DFT results

zinc blende silicon carbide, silicon vacancies, defect charge +2, carrier-phonon scattering not included / PBEsol (partly with r²SCAN force constants) + T-matrix and Boltzmann transport (remark: the same calculation in r2SCAN missed its lab check on dopants that give free carriers; the defect's scattering is probably a little low; may not be converged in the phonon mesh; the change in the bonds probably reaches beyond the atoms calculated; rough, as it's largely extrapolated to long waves; rough, as its electronic state depends on the k-points; a lower structure may have been missed; this charge state may not be the stable one; sensitive to a small gap between the defect's levels) / lattice part of the thermal conductivity at room temperature with 1 × 10²¹ defects per cm³: 55.2 W/(m·K)